Calculations on an interstitial F atom in ordered Hf0.5Zr0.5O2 (Cmmm, no. 65) with DD-RSH-CAM yield a minimum F–Hf interatomic distance in charge state -1 of 2.14 Å.